First-principles data

We ran PBEsol on Sb substituting for Se (5-fold site) in RbKFe2Se4 (C2) (1 in 16) and found that its calculated E_LUMO − E_HOMO is 0.000 eV.
When orthorhombic HgZn₃S₄ (No. 31) is calculated with mTASK, the calculated width of the largest electronic gap close to EF is 2.728 eV and the calculated E_LUMO − E_HOMO is 2.728 eV.
We ran PBEsol on YbCoNiSi2 (F222) (remark: doubtful) and found that its density of states N(E) averaged over approximately EF ± 0.4 eV is 2.363 states/eV per atom.
When a Mg_Ga center in a sheet of InGaSSe (1/9 substitution) is calculated with SOGGA, the calculated E_LUMO − E_HOMO is 0.438 eV.
When a Zr_Ru center in B20 RuGe (No. 198) (1/16 substitution) is calculated with LAK (remark: doubtful), the total spin magnetic moment of the cell is 0.117 μB and the max. atomic spin moment ms is 0.078 μB.
When orthorhombic Ba₂SnBi₂ (No. 71) is calculated with HISS, the density of states N(E) averaged over approximately EF ± 0.2 eV is 0.326 states/eV per atom.
We ran optPBE-vdW on a (010) slab of monoclinic Ga₂AlBAs₄ (No. 8) (5.7 Å thick) and found that its electron affinity (EA) is 5.18 eV.
When Cd substituting for Sn in Cu10Sn3 (P63/m) (1 in 6) is calculated with PET-MAD-S 1.6 (machine-learned potential), the substitution energy E_sub is 0.04 eV.